First-principles data

Within hybrid DFT (HSE06), VWAsP (Pmn21) is found to have a calculated VBM–CBM gap of 0.00 eV. monoclinic HfMoO5 (#6) was studied in DFT (LDA), where its calculated VBM–CBM gap equals 0.95 eV.